At the rev-vdW-DF2 level, the band of the antisymmetric Si-C stretch of CH3 bonded to Si (mixed with the skeletal bend at Si bonded to two C and two O; rock of CH3 bonded to Si; one mode per cell) at the reacting site after the step O-H* + SiMe3(OMe) → O-SiMe2(OMe)* + CH4 on amorphous SiO2 with 4.1 OH/nm² (1.5 nm² supercell) (remark: such values missed their lab check in r2SCAN+rVV10; one small patch, and a learned potential made the glass; the product may have lower forms) shows a harmonic frequency of 803 cm^-1.
At the r2SCAN on HSE06 geometries level, Ca on Hf's site next to Nb on Hf's site in monoclinic HfO2 [P21/c] (charge 0, spin 1/2, about C1 symmetry, nucleus: Ca with 7 O at 2.21 to 2.40 Å, part of the defect, 2.27 Å from the atom with the most spin) (remark: this charge is never the stable one) shows a C_Q(⁴³Ca) of -1.70 MHz and an atomic spin population (Voronoi partitioning) of -0.001 electrons.